{"formula": "SrWN3", "sg": "P1", "xc": "DD-RSH-CAM with spin-orbit coupling", "computed VBM–CBM gap [eV]": 2.2}
{"formula": "wolframite-type ScNbO4", "sg": "P2/c", "xc": "Boltzmann equation in r²SCAN", "r2SCAN BTE coherent share of κ_lat at 300 K [%]": 6.06, "ratio of largest to smallest principal lattice thermal conductivity at 300 K from the phonon Boltzmann equation at the r²SCAN level": 1.83, "lattice thermal conductivity along the least conductive direction at 300 K (BTE, r2SCAN) [W/(m·K)]": 5.69, "mean fractional phonon linewidth ⟨Γ/ω⟩ at T = 300 K from r²SCAN [%]": 1.9, "κ_l,avg at T = 300 K (r²SCAN) [W/(m·K)]": 8.31}
{"formula": "monoclinic Sc5Pt2", "sg": "C2/c", "xc": "r²SCAN", "magnetization M [μ_B/atom]": 0.0}
{"formula": "orthorhombic La4S3", "sg": "Cmmm", "xc": "r²SCAN", "formation enthalpy [eV atom⁻¹]": -2.0}
{"formula": "Rb2NiP2", "sg": "Cmcm", "xc": "r²SCAN+rVV10", "lattice contribution to the thermal conductivity along a at 300 K (Boltzmann transport, r2SCAN functional) [W/(m·K)]": 1.17, "lattice thermal cond. κ_latt ∥ b (T = 300 K, r2SCAN, Boltzmann eq.) [W/(m·K)]": 0.95, "c-axis phonon thermal conductivity κ_ph at T = 300 K (Boltzmann transport equation, r²SCAN meta-GGA) [W/(m·K)]": 1.84, "cutoff MFP giving half of the total lattice thermal conductivity at 300 K by the BTE with the r2SCAN meta-GGA [nm]": 12.1, "direction-averaged phonon thermal conductivity of the isotopically pure crystal at 300 K from the Boltzmann transport equation with r2SCAN [W/(m·K)]": 1.33, "four-phonon contribution to the total scattering rate of heat-carrying phonons at 300 K (BTE, r2SCAN) [%]": 13.0}
{"formula": "YCuW2O8", "sg": "P2/c", "xc": "HSE", "static dielectric constant": 17}
{"formula": "AgZnInTe3", "sg": "I-42d", "xc": "r²SCAN", "volumetric mass density [g/cm3]": 5.78, "E_compound − E_competing phases [meV/atom]": 11, "cohesive energy [eV atom⁻¹]": 2.69}
{"formula": "ScHf3N2", "sg": "P-3m1", "case": "(20-21) surface", "xc": "r²SCAN", "surface energy per unit area [J/m2]": 1.6}